Measurements on BiOsSe (P21/c) find a density of 12.54 g/cm³ (arsenopyrite type, 298 K, X-ray density). At the r2SCAN+rVV10 level, BiOsSe (space group P21/c, #14) shows a crystallographic density Dx of 12.52 g/cm³, a signed distance to the hull of all other phases (positive above) of 199 meV/atom and a crystal binding energy relative to isolated atoms of 4.66 eV/atom.